Calculated properties

| Compound | System | Theory | Beta angle of the monoclinic unit cell [deg] | Volume per cation [Å3] |
|---|---|---|---|---|
| monoclinic (P21/c) Hf0.5Zr0.5O2 with Ho on 12.5% of the cation sites and compensating vacancies on 3.12% of the O sites | stress-free, one quasi-random Hf14Zr14Ho4O62 cell | r²SCAN+rVV10 | 98.9 | 35.30 |
| monoclinic (P21/c) Hf0.5Zr0.5O2 with Li on 6.25% of the cation sites and compensating vacancies on 4.69% of the O sites | stress-free, one quasi-random Hf15Zr15Li2O61 cell | r²SCAN+rVV10 | 99.2 | 34.57 |
| aluminum and tungsten co-doped HfO2, monoclinic P21/c polymorph, 12.5% and 6.25% of cation sites respectively | stress-free, one quasi-random Hf26Al4W2O64 cell | r²SCAN+rVV10 | 98.7 | 33.56 |